## Ca$_{2}$InN [#63], N(1s) photoemission peak, reference: TiN, in space group 225
r²SCAN results
binding energy from the Fermi level: 394.18 eV
binding energy shift: -2.99 eV
initial state part of the shift: -2.94 eV
screening part of the shift: -0.05 eV

## Ag$_{3}$F$_{7}$Si [#8]
r2SCAN + spin-orbit coupling results
remark: The undoped crystal's own electrons and holes change the coefficient by 10 μV/K or more up to 10¹⁸ per cm³ at 900 K, and the second set's often at heavier doping and lower temperature too. Those values hang on the gap, and on giving electrons and holes the same relaxation time. r2SCAN usually makes a gap too narrow. HSE06 gives these bands a gap of 2.96 eV; The holes are so heavy that they may hop rather than move in bands, which the calculation assumes
undoped conductivity over relaxation time (900 K): 0.00068 ×10¹⁸ per Ω m s

## BaO$_{2}$Se$_{2}$SrZn$_{2}$ [#156]
r²SCAN results
highest polar longitudinal frequency: 600 cm-1

## CaNbO$_{7}$Si$_{2}$ [#5]
r2SCAN and HSE06 results
remark: signs depend on the cell's orientation
piezoelectric strain coefficient (d34): -8.6 pC/N
piezoelectric strain coefficient (d36): 4.4 pC/N

## half-Heusler LuNiSb [F-43m], at 300 K
r²SCAN results
frequency below which heat is carried (50%): 62 cm-1
frequency below which heat is carried (90%): 146 cm-1

## B$_{4}$O$_{12}$Sc$_{3}$Tl [#155], at 300 kelvin
r²SCAN results
lattice thermal conductivity: 3.2 W/(m K)
isotopically pure lattice thermal conductivity: 3.2 W/(m K)
lattice thermal conductivity in 100 nm grains: 2.7 W/(m K)
lattice thermal diffusivity: 1.3 mm²/s
isochoric heat capacity: 2.46 MJ/(m³ K)
heat capacity weighted anharmonic linewidth percent of frequency: 2.6

## Al$_{2}$C$_{3}$Ti$_{5}$ MAX phase
r²SCAN results
resistivity rise at 300 K: 0.45 % per K
resistivity at 77 K: 0.96 μΩ cm
resistivity of 8nm wire along best of three axes at 300 K: 21 μΩ cm
current weighted mean free path at 300 K: 12 nm
Drude lifetime at 300 K: 26 fs
electronic thermal conductivity by Wiedemann Franz at 300 K: 46 W/(m K)

## Al$_{3}$Pd$_{2}$Sm [#191]
r²SCAN results
electron phonon coupling lambda: 0.42
three lowest branches share of lambda: 29 %
superconducting temperature without 4f moments: 0.43 K
superconducting temperature anisotropic without 4f moments: 0.68 K
superconducting temperature by McMillan's formula without 4f moments: 0.49 K
superconducting temperature by Allen and Dynes formula without 4f moments: 0.50 K

## Se$_{3}$SrZr [#62]
r2SCAN + spin-orbit coupling results
remark: The undoped crystal's own electrons and holes change the coefficient by 10 μV/K or more up to 10¹⁸ per cm³ at 600 K and up to 10¹⁹ at 900 K, and the second set's often at heavier doping and lower temperature too. Those values hang on the gap, and on giving electrons and holes the same relaxation time. r2SCAN usually makes a gap too narrow. HSE06 gives these bands a gap of 0.69 eV
undoped conductivity over relaxation time (a, 300 K): 0.0011 ×10¹⁸ per Ω m s
undoped conductivity over relaxation time (a, 600 K): 0.11 ×10¹⁸ per Ω m s
undoped conductivity over relaxation time (a, 900 K): 0.63 ×10¹⁸ per Ω m s
undoped conductivity over relaxation time (b, 300 K): 0.0014 ×10¹⁸ per Ω m s
undoped conductivity over relaxation time (b, 600 K): 0.14 ×10¹⁸ per Ω m s
undoped conductivity over relaxation time (b, 900 K): 0.88 ×10¹⁸ per Ω m s

## Cu$_{2}$HgS$_{2}$SnTe$_{2}$ [#42], at 300 kelvin
r2SCAN+rVV10 results
frequency below which heat is carried in 100 nm grains (50%): 41 cm-1
frequency below which heat is carried in 100 nm grains (90%): 97 cm-1

## GaIrLi$_{2}$ [#216], negative charge carriers (e⁻)
r2SCAN + spin-orbit coupling results
remark: The undoped crystal's own electrons and holes change the coefficient by 10 μV/K or more up to 10²¹ per cm³ at 300 K, up to 10²¹ at 600 K and up to 10²¹ at 900 K, and the second set's often at heavier doping and lower temperature too. Those values hang on the overlap, and on giving electrons and holes the same relaxation time. HSE06 gives these bands no gap
highest power factor over relaxation time (300 K): 1.7 ×10¹⁰ W/(m K² s)
highest power factor over relaxation time (600 K): 6.5 ×10¹⁰ W/(m K² s)
highest power factor over relaxation time (900 K): 14 ×10¹⁰ W/(m K² s)

## CaO$_{6}$Pt$_{3}$ [#65]
HSE06 + spin-orbit coupling results
undoped conductivity over relaxation time (600 K): 0.0013 ×10¹⁸ per Ω m s
undoped conductivity over relaxation time (900 K): 0.054 ×10¹⁸ per Ω m s

## NTb [#225]
r²SCAN results
isochoric specific heat at 298 K: 0.245 J/(g K)

## C$_{4}$NZr$_{5}$ [#166]
r²SCAN results
mean on site force constant (Zr): 264 N/m
mean on site force constant (C): 211 N/m
mean on site force constant (N): 158 N/m

## Ba$_{3}$O$_{9}$TiWZn [#186], at 600 kelvin
r²SCAN results
lattice thermal conductivity within one 100 nm grain (a): 1.4 W/(m K)
lattice thermal conductivity within one 100 nm grain (b): 1.4 W/(m K)
lattice thermal conductivity within one 100 nm grain (c): 1.5 W/(m K)

## Ba$_{2}$Cu$_{2}$F$_{2}$STe [#99]
r2SCAN + spin-orbit coupling results
undoped conductivity over relaxation time (900 K): 0.00084 ×10¹⁸ per Ω m s

## NdS$_{6}$Tm$_{3}$ [#11], at 600 kelvin
r²SCAN results
median free path (heat carriers): 18 nm
median speed (heat carriers): 2.2 km/s
median lifetime (heat carriers): 8.4 ps

## FeOCl-type BrNTi
r2SCAN+rVV10 results
nearest neighbours (Ti–N): 2.00 Å
nearest neighbours (Ti–Br): 2.60 Å

## C$_{8}$H$_{8}$Br$_{2}$CoN$_{4}$ [#98]
r2SCAN+rVV10 and HSE06 results
highest polar longitudinal frequency: 3219 cm-1

## CaCuIrO5 [P1]
r²SCAN results
remark: without LO-TO splitting
top optical phonon: 725 cm⁻¹

## CdGe$_{2}$P$_{4}$Zn [#82]
r²SCAN results
strongest infrared line: 350 cm-1
strongest infrared line's intensity: 731 km/mol
total infrared intensity: 2152 km/mol
highest polar longitudinal frequency: 399 cm-1

## CuMg2InSe4 [Cm], electrons
r2SCAN + spin-orbit coupling results
remark: The undoped crystal's own electrons and holes change the coefficient by 10 μV/K or more up to 10¹⁸ per cm³ at 600 K and up to 10¹⁹ at 900 K, and the second set's often at heavier doping and lower temperature too. Those values hang on the gap, and on giving electrons and holes the same relaxation time. r2SCAN usually makes a gap too narrow. HSE06 gives these bands a gap of 1.02 eV
Seebeck coefficient at 600 K (doping 1e+18 per cm³): -172 μV/K
Seebeck coefficient at 600 K (doping 1e+19 per cm³): -148 μV/K
Seebeck coefficient at 600 K (doping 1e+20 per cm³): -58 μV/K

## FeSb2F8 [P-1]
HSE06 results
electronic permittivity: 2.72
refractive index: 1.65
birefringence: 0.093
reflectance below the gap: 0.060
electronic polarisability: 13.8 Å³ per formula unit

## BiRuS [#14], at 300 kelvin
r²SCAN results
lattice thermal conductivity within one 100 nm grain (a): 5.2 W/(m K)
lattice thermal conductivity within one 100 nm grain (b): 5.4 W/(m K)
lattice thermal conductivity within one 100 nm grain (c): 5.2 W/(m K)

## BiC$_{4}$N$_{4}$RbS$_{4}$ [#18]
r²SCAN results
remark: without LO-TO splitting
top optical phonon: 2106 cm⁻¹

## Li$_{2}$O$_{7}$W$_{2}$ [#2], negative charge carriers (e⁻)
HSE06 + spin-orbit coupling results
remark: The electrons are so heavy that they may hop rather than move in bands, which the calculation assumes
Seebeck coefficient at 600 K (doping 1e+18 per cm³): -756 μV/K
Seebeck coefficient at 600 K (doping 1e+19 per cm³): -558 μV/K
Seebeck coefficient at 600 K (doping 1e+20 per cm³): -359 μV/K
Seebeck coefficient at 600 K (doping 1e+21 per cm³): -160 μV/K

## monoclinic CeNbO$_{4}$, at 600 kelvin
r2SCAN+U results
median free path (heat carriers): 2.8 nm
median speed (heat carriers): 2.7 km/s
median lifetime (heat carriers): 1.1 ps

## CoNb3S6 [P6322]
r²SCAN results
mean linear thermal expansion (1000 K): 10.3 ppm/K

## CsNa$_{2}$Cl$_{3}$·2H$_{2}$O [#15]
r²SCAN results
vibrational free energy (50 K): 125 meV/atom
vibrational free energy (100 K): 121 meV/atom
vibrational free energy (200 K): 105 meV/atom
vibrational free energy (298 K): 81 meV/atom
vibrational free energy (600 K): -26 meV/atom
vibrational free energy (1000 K): -217 meV/atom

## SrNb4O6 [P4/mmm], at 600 K
r²SCAN results
remark: metallic, and in good metals electrons carry most of the heat; by r2SCAN, their part is 19 W/(m K) at 300 K; the lattice part leaves out scattering by electrons, so may be too high
lattice thermal conductivity: 2.8 W/(m K)
isotopically pure lattice thermal conductivity: 2.9 W/(m K)
lattice thermal conductivity in 100 nm grains: 2.7 W/(m K)
lattice thermal diffusivity: 0.94 mm²/s
isochoric heat capacity: 3.04 MJ/(m³ K)
heat capacity weighted anharmonic linewidth percent of frequency: 6.2

## BiInS$_{2}$ [#12], p-type carriers
r2SCAN + spin-orbit coupling results
remark: The undoped crystal's own electrons and holes change the coefficient by 10 μV/K or more up to 10²⁰ per cm³ at 300 K, up to 10²⁰ at 600 K and up to 10²⁰ at 900 K, and the second set's often at heavier doping and lower temperature too. Those values hang on the overlap, and on giving electrons and holes the same relaxation time. r2SCAN can close a real gap. HSE06 gives these bands no gap
Seebeck coefficient at 300 K (doping 1e+18 per cm³): 15 μV/K
Seebeck coefficient at 300 K (doping 1e+19 per cm³): 16 μV/K
Seebeck coefficient at 300 K (doping 1e+20 per cm³): 18 μV/K
Seebeck coefficient at 300 K (doping 1e+21 per cm³): 8 μV/K

## olivine-type CaGaO$_{4}$Y
r²SCAN results
remark: without LO-TO splitting
top optical phonon: 692 cm⁻¹